r²SCAN predicts that Ru3Ca2B5 in No. 5 has a single-crystal elastic constant C44 of 119 GPa, a single-crystal elastic constant C55 of 25.2 GPa, a single-crystal elastic constant C66 of 36.4 GPa, a single-crystal elastic constant C15 of -13.5 GPa, a single-crystal elastic constant C25 of -11.4 GPa and a single-crystal elastic constant C35 of -19.2 GPa. r²SCAN predicts that BiAg3S3 in No. 161 has a single-crystal elastic constant C11 of 52.4 GPa, a single-crystal elastic constant C12 of 30.1 GPa, a single-crystal elastic constant C13 of 26.7 GPa, a single-crystal elastic constant C33 of 32.1 GPa, a single-crystal elastic constant C44 of 11.5 GPa and a single-crystal elastic constant C14 of 0.4 GPa. r²SCAN predicts that Sc4PSe2S in P2/m has a single-crystal elastic constant C46 of 21.9 GPa. r²SCAN gives ZnCu2GeTe2S2 in No. 5 a single-crystal elastic constant C11 of 107 GPa, a single-crystal elastic constant C12 of 54.1 GPa, a single-crystal elastic constant C13 of 40.0 GPa, a single-crystal elastic constant C22 of 91.4 GPa, a single-crystal elastic constant C23 of 52.4 GPa and a single-crystal elastic constant C33 of 105 GPa. r²SCAN predicts that Ti3Ta2NbC6 in C2/m has a single-crystal elastic constant C44 of 229 GPa, a single-crystal elastic constant C55 of 227 GPa, a single-crystal elastic constant C66 of 220 GPa, a single-crystal elastic constant C15 of -19.1 GPa, a single-crystal elastic constant C25 of 20.0 GPa and a single-crystal elastic constant C35 of 0.9 GPa. r2SCAN+rVV10 predicts that C8H9NO5S in No. 2 has a single-crystal elastic constant C45 of -2.2 GPa, a single-crystal elastic constant C46 of -0.6 GPa and a single-crystal elastic constant C56 of 0.9 GPa. r²SCAN gives Cu2SrAs2 in No. 129 a single-crystal elastic constant C11 of 124 GPa, a single-crystal elastic constant C12 of 56.0 GPa, a single-crystal elastic constant C13 of 64.9 GPa, a single-crystal elastic constant C33 of 125 GPa, a single-crystal elastic constant C44 of 52.8 GPa and a single-crystal elastic constant C66 of 31.9 GPa. r²SCAN predicts that LaCuZn in Pmma has a single-crystal elastic constant C11 of 108 GPa, a single-crystal elastic constant C12 of 46.0 GPa, a single-crystal elastic constant C13 of 62.5 GPa, a single-crystal elastic constant C22 of 61.3 GPa, a single-crystal elastic constant C23 of 50.8 GPa and a single-crystal elastic constant C33 of 107 GPa. r²SCAN gives Pd8GeAs2 in No. 12 a single-crystal elastic constant C46 of 4.2 GPa. r2SCAN+rVV10 gives S in No. 20 a single-crystal elastic constant C44 of 14.6 GPa, a single-crystal elastic constant C55 of 4.5 GPa and a single-crystal elastic constant C66 of 5.2 GPa. r²SCAN gives Mg4Ca8Ba in No. 139 a single-crystal elastic constant C11 of 41.1 GPa, a single-crystal elastic constant C12 of 7.4 GPa, a single-crystal elastic constant C13 of 11.9 GPa, a single-crystal elastic constant C33 of 37.7 GPa, a single-crystal elastic constant C44 of 7.2 GPa and a single-crystal elastic constant C66 of 3.9 GPa. r²SCAN predicts that Y5CuGa4 in P4/mmm has a single-crystal elastic constant C11 of 99.2 GPa, a single-crystal elastic constant C12 of 51.3 GPa, a single-crystal elastic constant C13 of 61.4 GPa, a single-crystal elastic constant C33 of 93.7 GPa, a single-crystal elastic constant C44 of 51.0 GPa and a single-crystal elastic constant C66 of 50.0 GPa. r²SCAN gives Ga4GeS7 in No. 7 a single-crystal elastic constant C46 of -0.5 GPa. r²SCAN predicts that PtNb4Ta4 in No. 139 has a single-crystal elastic constant C11 of 310 GPa, a single-crystal elastic constant C12 of 162 GPa, a single-crystal elastic constant C13 of 159 GPa, a single-crystal elastic constant C33 of 279 GPa, a single-crystal elastic constant C44 of 67.5 GPa and a single-crystal elastic constant C66 of 78.9 GPa. r²SCAN gives Sn3Zr in No. 63 a single-crystal elastic constant C44 of 42.9 GPa, a single-crystal elastic constant C55 of 62.9 GPa and a single-crystal elastic constant C66 of 35.2 GPa. r2SCAN+rVV10 gives Y6SbAs2Te3 in No. 12 a single-crystal elastic constant C11 of 155 GPa, a single-crystal elastic constant C12 of 23.6 GPa, a single-crystal elastic constant C13 of 29.8 GPa, a single-crystal elastic constant C22 of 128 GPa, a single-crystal elastic constant C23 of 62.5 GPa and a single-crystal elastic constant C33 of 120 GPa. r²SCAN gives Mo4W3 in No. 139 a single-crystal elastic constant C11 of 519 GPa, a single-crystal elastic constant C12 of 181 GPa, a single-crystal elastic constant C13 of 178 GPa, a single-crystal elastic constant C33 of 521 GPa, a single-crystal elastic constant C44 of 125 GPa and a single-crystal elastic constant C66 of 125 GPa. r²SCAN predicts that Ru6LaCaB4 in No. 47 has a single-crystal elastic constant C11 of 369 GPa, a single-crystal elastic constant C12 of 141 GPa, a single-crystal elastic constant C13 of 143 GPa, a single-crystal elastic constant C22 of 345 GPa, a single-crystal elastic constant C23 of 165 GPa and a single-crystal elastic constant C33 of 336 GPa. r²SCAN predicts that Sr2ZnF6 in P21/c has a single-crystal elastic constant C46 of 2.4 GPa. r2SCAN+rVV10 predicts that C4H5AgN4S2 in No. 2 has a single-crystal elastic constant C44 of 3.4 GPa, a single-crystal elastic constant C55 of 14.7 GPa, a single-crystal elastic constant C66 of 4.6 GPa, a single-crystal elastic constant C14 of -0.7 GPa, a single-crystal elastic constant C15 of -0.5 GPa and a single-crystal elastic constant C16 of 2.3 GPa. r²SCAN predicts that LaSrB12 in No. 225 has a single-crystal elastic constant C11 of 468 GPa, a single-crystal elastic constant C12 of 18.3 GPa and a single-crystal elastic constant C44 of 90.4 GPa. r²SCAN predicts that GaInAg2S4 in No. 82 has a single-crystal elastic constant C16 of 0.3 GPa. r²SCAN gives Mo2VTi2 in No. 166 a single-crystal elastic constant C11 of 225 GPa, a single-crystal elastic constant C12 of 142 GPa, a single-crystal elastic constant C13 of 136 GPa, a single-crystal elastic constant C33 of 255 GPa, a single-crystal elastic constant C44 of 65.2 GPa and a single-crystal elastic constant C14 of 21.7 GPa. r²SCAN gives TiCu4Te4 in No. 121 a single-crystal elastic constant C11 of 82.7 GPa, a single-crystal elastic constant C12 of 41.4 GPa, a single-crystal elastic constant C13 of 43.8 GPa, a single-crystal elastic constant C33 of 89.9 GPa, a single-crystal elastic constant C44 of 33.4 GPa and a single-crystal elastic constant C66 of 38.0 GPa. r²SCAN gives Li6Be3(BO3)4 in P-1 a single-crystal elastic constant C24 of -25.1 GPa, a single-crystal elastic constant C25 of -2.6 GPa, a single-crystal elastic constant C26 of 3.2 GPa, a single-crystal elastic constant C34 of -52.2 GPa, a single-crystal elastic constant C35 of 1.7 GPa and a single-crystal elastic constant C36 of -0.8 GPa. r2SCAN+U gives Sr8V6O19 in C2 a single-crystal elastic constant C44 of 71.0 GPa, a single-crystal elastic constant C55 of 80.3 GPa, a single-crystal elastic constant C66 of 70.5 GPa, a single-crystal elastic constant C15 of 1.0 GPa, a single-crystal elastic constant C25 of 3.5 GPa and a single-crystal elastic constant C35 of 1.1 GPa. r²SCAN gives YAu4ZnAl2 in R-3m a single-crystal elastic constant C11 of 192 GPa, a single-crystal elastic constant C12 of 97.8 GPa, a single-crystal elastic constant C13 of 87.4 GPa, a single-crystal elastic constant C33 of 118 GPa, a single-crystal elastic constant C44 of 34.6 GPa and a single-crystal elastic constant C14 of -20.0 GPa. r²SCAN predicts that SnPt6La2 in No. 12 has a single-crystal elastic constant C46 of -3.2 GPa. r2SCAN+U predicts that MnMg2SbO6 in No. 11 has a single-crystal elastic constant C46 of 3.6 GPa. r²SCAN predicts that VRh2Si in No. 63 has a single-crystal elastic constant C11 of 354 GPa, a single-crystal elastic constant C12 of 131 GPa, a single-crystal elastic constant C13 of 134 GPa, a single-crystal elastic constant C22 of 349 GPa, a single-crystal elastic constant C23 of 199 GPa and a single-crystal elastic constant C33 of 395 GPa. r²SCAN gives Ca4P6O19 in No. 2 a single-crystal elastic constant C44 of 26.8 GPa, a single-crystal elastic constant C55 of 36.7 GPa, a single-crystal elastic constant C66 of 18.3 GPa, a single-crystal elastic constant C14 of -1.6 GPa, a single-crystal elastic constant C15 of -5.8 GPa and a single-crystal elastic constant C16 of -3.2 GPa. r²SCAN gives Mn6HfGe6 in No. 191 a single-crystal elastic constant C11 of 299 GPa, a single-crystal elastic constant C12 of 68.7 GPa, a single-crystal elastic constant C13 of 62.6 GPa, a single-crystal elastic constant C33 of 338 GPa and a single-crystal elastic constant C44 of 81.0 GPa.